Simulation summary

r2SCAN predicts that Y2Ni4AuAs3 (space group P-4m2) has a ΔEf of -0.75 eV per atom.
r2SCAN gives ordered Sr0.2Ca0.8S (space group C2/m) a Bader volume averaged over Sr sites of 18.0 Å3, a Bader volume averaged over Ca sites of 13.5 Å3 and a Bader volume averaged over S sites of 33.6 Å3.